Compound, Space group, System, Functional, Remark, Result
BaLaKS3, Cmcm, on the lattice of BaLaAgS3, WC, -, calculated smallest direct gap 1.629 eV
Hf₃IrHg₂Al₃, "P-62m, #189", at a pressure of 12 GPa, PBEsol, -, V/N 16.9 Å³/atom
yuanjiangite (AuSn), -, "under uniaxial strain of +1.5% in the [0001] direction, other dimensions fixed", PBEsol, -, "near-Fermi-level density of states (DOS, window half-width ≈ 0.2 eV) 0.333 states/eV per atom; mean carrier speed at the Fermi energy 11.52 10⁵ m/s; uniaxial tensile stress (negative in compression) 2.394 GPa"
Sr2ScAgO6, Fm-3m, -, r2SCAN, -, V/N 12.9 Å³/atom
CrFeIr2, Pmmm, -, LDA, -, bulk modulus B_0 311 GPa
Pu₃Ge, "P4mm, #99", -, PET-OMat-S (machine-learned potential), doubtful, bulk modulus B_0 37 GPa
C₁₄H₂₄Si₂, "C2/m, #12", -, AK13, doubtful, effective mass of electrons 5.68 mₑ
Co₄NiVS₈, "R3m, #160", "(0001) plane strained biaxially by +3%, remaining dimensions unchanged", HSE06, doubtful, largest single-site spin moment (m_max) 2.503 μ_B
Nb2VNi, Ama2, -, HSEsol+SOC, -, "near-Fermi-level density of states (DOS, window half-width ≈ 0.2 eV) 0.705 states/eV per atom"
ZrV₂SnSe₈, "P-3m1, #164", spins antiparallel between neighbouring (0001) planes, LDA, -, net spin moment 0.00 μB per atom
Nb3CrAl2C2, P3m1, -, r2SCAN, -, "near-Fermi-level density of states (DOS, window half-width ≈ 0.2 eV) 0.392 states/eV per atom; modulus of rigidity (Hill average) 121.0 GPa; VRH-averaged elastic modulus E 298.4 GPa; c11 332.3 GPa; c12 103.8 GPa; c13 125.6 GPa"
ZnSnSSe, "P6₃mc, #186", "(0001) plane strained biaxially by +1%, remaining dimensions unchanged", MS-PBEl, -, calculated E_gap 0.98 eV